Computed values

| Compound | Symmetry | Case | Theory | Remark | Quadrupole coupling eQVzz/h of ¹⁴N [MHz] | Net spin on the atom (in its Voronoi cell) [electrons] |
|---|---|---|---|---|---|---|
| wurtzite GaN | P6₃mc, hexagonal | As_N–Fe_Ga complex, charge +2, spin 5/2, about Cs symmetry, nucleus: N with 1 Fe at 1.91 Å and 3 Ga at 1.95 to 1.99 Å, 1.91 Å from the atom with the most spin, mean of 2 alike | r²SCAN on HSE06 geometries | a state with opposed spins is lower; not HSE06's ground state; not a gapped ground state in this method | 0.56 | 0.188 |